Computed values

LDA gives YHf<sub>2</sub>B<sub>6</sub> (P6/mmm, no. 191) (lattice parameters set to ScHf<sub>2</sub>B<sub>6</sub> values) a density of states within about 0.2 eV of the Fermi level of 0.144 states/eV per atom.

HSE12s gives BaSrBi2O2Se3 (Cm) a calculated band gap of 1.82 eV.

r2SCAN predicts that MgAlB<sub>4</sub> (P6/mmm, no. 191) (superlattice with a 1 + 1 repeat) has a calculated band gap of 0.00 eV. Experimentally, MgAlB4 (phase not stated) has a band gap of 0 eV (a metal, no gap).

r2SCAN gives NiInCu<sub>2</sub> (I-4m2, no. 119) (lattice parameters set to NiAgCu<sub>2</sub> values) a lowest optical phonon at the zone centre (negative if imaginary) of 135.3 cm⁻¹.

rVV10 gives Na<sub>2</sub>TeI<sub>6</sub> (P-31m, no. 162) an energy of formation of -0.97 eV per atom.

HSE06@PBE gives chalcopyrite-type LiPN<sub>2</sub> a calculated smallest direct gap of 5.969 eV.

PBEsol gives Zr<sub>3</sub>IrRh<sub>2</sub>Zn<sub>3</sub> (P-62m, no. 189) a shear modulus (Hill average) of 40.78 GPa, a Young's modulus (Hill average) of 112.5 GPa, an elastic constant C11 of 236.5 GPa, an elastic constant C12 of 147.3 GPa, an elastic constant C13 of 145.9 GPa and an elastic constant C33 of 145.8 GPa.

SCAN predicts that Ba<sub>2</sub>CN<sub>2</sub>BrI (Cm, no. 8) (remark: doubtful: it includes the strain energy of another functional's geometry) has an energy of formation of -1.59 eV per atom.

r²SCAN+rVV10 predicts that WOF3 (Cmcm) has an energy of formation of -2.67 eV per atom.

AM05 gives Sr<sub>2</sub>Al<sub>3</sub>Ge (Pmm2, no. 25) a density of states within about 0.2 eV of the Fermi level of 0.414 states/eV per atom.

SevenNet-0 (machine-learned potential) predicts that In<sub>3</sub>AlN<sub>2</sub>As<sub>2</sub> (C2, no. 5) has a lowest optical phonon at the zone centre (negative if imaginary) of 47.52 cm⁻¹.

r2SCAN predicts that PdPt5Ag2 (Immm) (+0.8% uniaxial strain along [001]) has a longest distance from Ag to its first shell of neighbours of 2.828 Å and a mean transverse strain of -0.293 %.